DFT results

4H-SiC (P63mc), F on C's site next to a vacancy of Si, on the hexagonal site of Si and the quasi-cubic site of C, net spin 2 μB at charge +1 and 1 μB at charge 0, in a metastable form at charge 0 by HSE06 hybrid DFT (remark: the carrier changes its orbital on the way; such barriers missed their lab check, and real ones can be far lower) => Marcus capture barrier (electron capture at charge +1) 0.76 eV, classical capture barrier from the configuration-coordinate curves (hole capture at charge 0) 1.66 eV, Marcus capture barrier (hole capture at charge 0) 1.37 eV
monoclinic HfO$_{2}$ (#14), Ru interstitial, M$_{tot}$ = 1 μ_B at q = +3, M$_{tot}$ = 2 μ_B at q = +2 by r2SCAN meta-GGA (remark: a lower electronic state was found; the spin is unsure; such barriers missed their lab check, and real ones can be far lower) => Marcus capture barrier (electron capture at charge +3) 0.55 eV
β-Si$_{3}$N$_{4}$, N on the Si site, μ$_{tot}$(q = 0) = 1 μB, μ$_{tot}$(q = -1) = 0 μB, q = 0 in a metastable atomic configuration by DD-r²SCAN (remark: such barriers missed their lab check, and real ones can be far lower) => Marcus capture barrier (hole capture at charge -1) 0.50 eV
diamond cubic Si (#227), N-S pair (N$_{i}$–S$_{Si}$), M$_{tot}$ = 0 μ_B at q = +1, M$_{tot}$ = 1 μ_B at q = 0 by HSE06 hybrid DFT (remark: depends on the cell's size; such barriers missed their lab check, and real ones can be far lower) => Marcus capture barrier (electron capture at charge +1) 0.00 eV
β-Ga2O3 (C2/m), interstitial C, net spin 1 μB at charge +3 and 0 μB at charge +2, in a metastable form at charge +3 by r2SCAN meta-GGA (remark: one charge is never the lowest (negative U); other motions may carry the capture; one vibration describes it poorly; from an extrapolated curve; such barriers missed their lab check, and real ones can be far lower) => Marcus capture barrier (electron capture at charge +3) 0.16 eV
α-quartz SiO$_{2}$, Re on the Si site, μ$_{tot}$(q = 0) = 1 μB, μ$_{tot}$(q = -1) = 2 μB, q = -1 in a metastable atomic configuration by r2SCAN meta-GGA (remark: such barriers missed their lab check, and real ones can be far lower) => Marcus capture barrier (electron capture at charge 0) 0.01 eV, Marcus capture barrier (hole capture at charge -1) 2.43 eV
hexagonal GaN, Ni interstitial, M$_{tot}$ = 1 μ_B at q = +1, M$_{tot}$ = 0 μ_B at q = 0 by DD-r²SCAN (remark: such barriers missed their lab check, and real ones can be far lower) => Marcus capture barrier (electron capture at charge +1) 0.01 eV, Marcus capture barrier (hole capture at charge 0) 0.96 eV